First-principles data

Zr₃Pd₄Zn₂ (space group C2/m) by r2SCAN -> volume 17.4 Å³ per atom
GdBiO₃ (space group R3̄) by r2SCAN -> sizes of spin moments (with spin-orbit coupling, Gd) 6.82 μB
RbY(SO₄)₂ (space group P3̄) by r2SCAN -> energy above hull 21 meV/atom, cohesive energy 5.05 eV/atom, density 3.08 g/cm³
Er₂RuIn (space group P4/mmm) by r2SCAN -> interband ε2 (3 eV) 15, interband ε2 (5 eV) 9.9